Simulation summary

According to PET-OMat-S (machine-learned potential), Be2Si2PBi3 [C2] (remark: without LO-TO splitting) has a highest Γ-point phonon frequency of 551 cm^-1. According to PET-MAD-S 1.6 (machine-learned potential), WBaS$_{4}$ [I4$_{1}$/amd] (remark: without LO-TO splitting) has a highest Γ-point phonon frequency of 493 cm^-1. At the PBEsol level, Na4Be4AsP3 [I4mm] (at 9 GPa) (remark: without LO-TO splitting) shows a highest Γ-point phonon frequency of 633 cm^-1. At the PBEsol level, TiHfN$_{2}$O [I4mm] (remark: without LO-TO splitting) shows a highest Γ-point phonon frequency of 811 cm^-1. At the SevenNet-0 (machine-learned potential) level, Al$_{5}$PdTi [P4/mmm] (remark: without LO-TO splitting) shows a highest Γ-point phonon frequency of 289 cm^-1. According to r2SCAN, Bi$_{2}$SmO$_{4}$Cl [P4/mmm] (remark: doubtful: the cell isn't fully relaxed; without LO-TO splitting) has a highest Γ-point phonon frequency of 531 cm^-1. According to r2SCAN, Pb$_{2}$MgS$_{2}$Se [I4/mmm] (P = 2 GPa) (remark: without LO-TO splitting) has a highest Γ-point phonon frequency of 292 cm^-1. At the PBEsol level, ZrTiPt2Si2 [P-4m2] (-1.6% biaxial strain in the (100) plane) (remark: without LO-TO splitting) shows a highest Γ-point phonon frequency of 369 cm^-1. At the r2SCAN level, Sc$_{3}$La$_{2}$P$_{4}$As [Imm2] ((010) plane strained biaxially by +2.4%, remaining dimensions unchanged) (remark: without LO-TO splitting) shows a highest Γ-point phonon frequency of 306 cm^-1. According to PBEsol, HgMgGe$_{2}$As$_{4}$ [I-4] (+1.2% strain applied along the [001] axis) (remark: without LO-TO splitting) has a highest Γ-point phonon frequency of 290 cm^-1. At the PBEsol level, AuCd$_{3}$Ba$_{2}$Ge$_{4}$ [C222] (remark: without LO-TO splitting) shows a highest Γ-point phonon frequency of 213 cm^-1. According to PBEsol, Hg$_{4}$Se$_{3}$S [Amm2] (-4.5% [010] uniaxial strain, lateral dimensions fixed) (remark: without LO-TO splitting) has a highest Γ-point phonon frequency of 257 cm^-1. According to r2SCAN, Fe$_{3}$SnGe$_{2}$ [P6/mmm] (-1.5% strain applied along the [11-20] axis) (remark: without LO-TO splitting) has a highest Γ-point phonon frequency of 315 cm^-1. According to vdW-DF-C09, ScNaSeTe [R3m] (remark: without LO-TO splitting) has a highest Γ-point phonon frequency of 263 cm^-1. At the PBEsol level, GaInBAs$_{3}$ [Cm] (remark: without LO-TO splitting) shows a highest Γ-point phonon frequency of 599 cm^-1. According to PBEsol, ZnSr$_{2}$O$_{2}$ClBr [I4mm] (remark: without LO-TO splitting) has a highest Γ-point phonon frequency of 493 cm^-1.